Simulation summary

When a neutral missing Ti atom in TiCo2NiSi5 (#44) (36-atom cell) is calculated with PBEsol, the mean outward shift of the defect site's first shell of neighbours is -0.040 Å and the largest shift of a host atom is 0.168 Å.
We ran PBEsol on the (11-20) surface of ScAlP2 (P3m1) (6.0 Å film) and found that its calculated smallest direct gap is 1.117 eV.
When the BAlP2 (11-20) surface (#160) (5.3 Å film) is calculated with PBEsol, the electron affinity is 4.03 eV.
When the AlBAs2 (11-20) surface (#160) (12.8 Å film) is calculated with HSE06, the calculated band gap is 0.79 eV.
We ran HSEsol on a (101) film of Sc2BiO4Br (about 7 Å thick (on the ordered crystal's own axes)) and found that its calculated smallest direct gap is 4.204 eV.
Experimentally, bulk MgO (magnesia, Fm-3m) has a band gap of 7.8 eV. When the (001) surface of magnesia (MgO) (8.5 Å film) is calculated with PW91, the calculated smallest direct gap is 3.533 eV.
We ran optB86b-vdW on the rhombohedral antimony (10-11) surface (#166) (3.6 Å film) and found that its ionization potential is 5.02 eV.
We ran r2SCAN on Hf2TaC3 (#71) and found that its density of states within about 0.4 eV of the Fermi level is 0.206 states/eV per atom.
When the HgSnCO (11-20) surface (#160) (3.6 Å film) is calculated with PBE, the ionization potential is 5.25 eV.
When the SiTiN2 (11-20) surface (#166) (8.3 Å film) is calculated with PBE, the surface energy is 2.15 J/m2.
We ran MACE-MPA-0 (machine-learned potential) on SnSi2Ge3 (#156) and found that its elastic constant C44 is 28.14 GPa.
When InAlS3 (#155) is calculated with MACE-MPA-0 (machine-learned potential), the bulk modulus is 83 GPa.
When WMoN2 (#31) is calculated with PBE, the density of states within about 0.4 eV of the Fermi level is 0.362 states/eV per atom.
When the In3GaN4 (010) surface (#8) (6.9 Å film) is calculated with SCAN, the electron affinity is 4.74 eV.
We ran PBEsol on a neutral Pb-on-Te antisite (site 2 of 3) in PbGe3Te4 (#8) (24-atom cell) and found that its mean outward shift of the defect site's first shell of neighbours is -0.046 Å and its largest shift of a host atom is 0.132 Å.
When Sb3GaS4Te2 (#8) is calculated with vdW-DF-C09, the electron effective mass is 0.21 m_e.
We ran LDA on the Pb3Cd2Se5 (010) surface (#12) (9.0 Å film) (remark: doubtful: it includes the strain energy of another functional's geometry) and found that its surface energy is 0.40 J/m2.
We ran rev-vdW-DF2 on a neutral Se-on-Hf antisite in Hf2ZrS4Se2 (#12) (27-atom cell, from the pure elements) (remark: doubtful: it includes the strain energy of another functional's geometry) and found that its formation energy is 5.42 eV.
When the Ir2GaPb (11-20) surface (#187) (3.9 Å film) is calculated with PBE, the calculated band gap is 0.00 eV.
Measurements on ZrSiO4 (α, I41/amd) find a formation enthalpy of -2031.2 kJ/mol (298 K). When zirconium orthosilicate (ZrSiO4) (#26) is calculated with PBE, the formation energy is -3.03 eV/atom.
We ran LDA on a neutral Pt vacancy in PtCu4 (Immm) (35-atom cell, Cu-rich) (remark: doubtful: it includes the strain energy of another functional's geometry) and found that its formation energy is 1.85 eV.
We ran r2SCAN on Hf2MoWO10 (#8) and found that its mean distance from Mo to its 6 nearest neighbours is 1.919 Å and its mean distance from W to its 6 nearest neighbours is 1.921 Å.
When the vacancy-ordered double perovskite rubidium hexabromostannate (111) surface (#225) (6.1 Å film) is calculated with rSCAN, the electron affinity is 4.62 eV.
When the MgCd2SeTe2 (11-20) surface (#156) (6.7 Å film) is calculated with HSE06@PBE, the calculated smallest direct gap is 2.509 eV.
We ran PBEsol on the (010) surface of Pt2Mo-type VNi2 (Immm) (5.3 Å film) and found that its density of states within about 0.2 eV of the Fermi level is 1.745 states/eV per atom.
We ran PBEsol on Al substituting for Sn in CuSnF6 (P-1) (1 in 4) and found that its lattice constant a is 5.055 Å, its lattice constant b is 5.071 Å, its lattice constant c is 5.356 Å, its mean distance from the doped site to its 6 nearest neighbours is 1.848 Å and its change in volume per atom is -6.907 %.
When SrCa3Pb12 (#229) is calculated with PBE, the energy of mixing from SrPb3 and CaPb3 in the Pm-3m structure is 0.074 meV/atom.
We ran vdW-DF-cx on As at the S position in WMoSSe3 (#156) (1 in 4) and found that its calculated widest gap near the Fermi level is 0.499 eV and its calculated gap between filled and empty levels is 0.000 eV.
When the ZrCuSiAs (100) surface (#129) (7.3 Å film) is calculated with LDA, the calculated band gap is 0.00 eV.
We ran rev-vdW-DF2 on a sheet of BP (P63/mmc) (2 layers) and found that its ionization potential is 5.33 eV.
We ran PBE on Na2ZnGeO4 (#12) and found that its calculated band gap is 1.80 eV.
When F at the O position (next to 2 Zr) in Ba2ZrTiO6 (#99) (1 in 24) is calculated with PBE, the substitution energy is 0.39 eV.